Q: What does r2SCAN meta-GGA give for LaAlSi (space group I41md)?
A: The magnetic moment per atom is 0.00 μ_B/atom.

Q: What does r2SCAN meta-GGA give for triclinic ditin pyrophosphate?
A: The magnetic moment per atom is 0.00 μ_B/atom.

Q: What does r2SCAN+rVV10 give for MnSi8As7S8 (space group P1) (remark: the magnetic order is undecided)?
A: The magnetic moment per atom is 0.17 μ_B/atom.

Q: What does r2SCAN+rVV10 give for Ba5In (space group C2/m)?
A: The magnetic moment per atom is 0.00 μ_B/atom.